First-principles data

r²SCANh gives monoclinic Lu$_7$YTa$_8$O$_{32}$ (C2) a computed band gap of 5.55 eV.
hybrid DFT (HSE06) predicts that orthorhombic La$_{16}$Ga$_{16}$O$_{47}$S (Imm2) has a ΔH$_f$ of -2.74 eV/atom.
r²SCAN+rVV10 gives monoclinic CuNbTe$_2$ (P2$_1$/m) an elongation of the equilibrium crystal habit of 1.12, an equilibrium crystal shape (ECS) flatness of 1.73, a percentage of total facet area from the dominant form in the equilibrium morphology of 45 %, a surface energy weighted by Wulff facet area fractions of 0.61 J m⁻², a formation energy ΔE$_f$ for a 5 nm crystallite of -0.284 eV/atom and a sphericity Ψ of the equilibrium particle shape of 0.84.
DFT (r2SCAN) predicts that HfCoZn (Cmcm) has a magnetization M of 0.00 Bohr magnetons per atom.
DFT (r2SCAN) predicts that orthorhombic SrAlAs (001) (Pnma) (remark: on (001), next to Al and Sr) has a r2SCAN N$_2$(g) dissociative chemisorption barrier of 0.87 eV, an energy barrier for N$_2$ dissociation from the molecularly adsorbed state (r²SCAN) of 1.21 eV and an E$_{TS}$(N$_2$ dissociation, r²SCAN) of 0.869 eV.
r²SCAN+rVV10 gives monoclinic Cd$_3$TeS$_2$ (010) (Cc) an IP of 5.97 eV.
DFT (r2SCAN) gives ZnRu4O10 (P42/mnm) a computed band gap of 0.00 eV.
r²SCAN+rVV10, without spin-orbit coupling, averaged at 300 K, over all directions predicts that ilmenite-type ZnMnO$_3$ has a ⟨m$_h$*⟩ of 2.50 mₑ.